First-principles data

Calculations on K2TeIBr3 (Fmm2) with r2SCAN meta-GGA yield a hole mass (harmonic mean over directions) of 2.273 m_e, a shear modulus (Hill average) of 5.54 GPa, a Young's modulus (Hill average) of 14.28 GPa, an energy of mixing from K2TeI4 and K2TeBr4 in the I4/mmm structure of 4.427 meV/atom, a Poisson's ratio (Hill average) of 0.288 and a longitudinal speed of sound in a polycrystal of 2.288 km/s. Calculations on CsCdBiBr6 (P312) with DFT (PBEsol) (remark: doubtful) yield a hole mass (harmonic mean over directions) of 6.326 m_e. With r2SCAN meta-GGA, we obtain for CsAcS2 (R3m) (remark: doubtful) a hole mass (harmonic mean over directions) of 1.131 m_e. With DFT (PBEsol), we obtain for BaAl4O7 (P63/m) (remark: doubtful) a hole mass (harmonic mean over directions) of 3.608 m_e. With HSEsol, we obtain for orthorhombic KNbO3 (remark: doubtful) a hole mass (harmonic mean over directions) of 1.516 m_e. Calculations on Ag2SnTiS4 (Pmn21) with r2SCAN meta-GGA (remark: doubtful) yield a hole mass (harmonic mean over directions) of 1.265 m_e. Calculations on Sc3AlAs4S16 (I-4) with r2SCAN+D3(BJ)-ATM (remark: doubtful) yield a hole mass (harmonic mean over directions) of 1.905 m_e. With BEEF-vdW, we obtain for Li2Al2SeS3 (C2) (remark: doubtful) a hole mass (harmonic mean over directions) of 0.823 m_e.